Simulation summary

The (10-10) surface of Hf9W4B [P63/mmc] was studied in r2SCAN (remark: on the second side of (10−10), next to Hf), where its ΔE‡_diss(CO*, r²SCAN) equals 0.42 eV and its final-state energy for CO dissociation onto adjacent sites (r2SCAN) equals -5.73 eV.